{"compound": "Sc2Pt2Ni2ZnIn", "space_group": "P-4m2, tetragonal", "method": "DFT (PBEsol)", "remark": "doubtful: the cell and its end members may not have kept one structure", "ScPtNiZn–ScPtNiIn mixing energy (I-4m2 endmembers as reference) [meV/atom]": 22.50}